Simulation summary

With r²SCAN, we obtain for Na$_{2}$PdCl$_{6}$ [P2$_{1}$/c] an electron m* (∥ b) of 2.0 m0, a conduction-band effective mass at 6° from [10$\bar{1}$] of 3.1 m0 and an effective mass of conduction electrons along a direction inclined 25° to the reciprocal lattice vector a* of 3.3 m0.